Simulation summary

With r2SCAN+rVV10, we obtain for the Na3OCl(110)/CuGaS2(110) interface a work of interfacial separation of 0.870 J/m², a minimum interfacial distance of 1.78 Å and an interface dipole (ID) of -2.59 eV. With r2SCAN+rVV10, we obtain for P6/mmm SrPd5(0001) on I4/mmm Sr2ZnN2(001), fit 2 (remark: this method failed a lab check: work of separation) a work of interfacial separation of 1.58 J/m².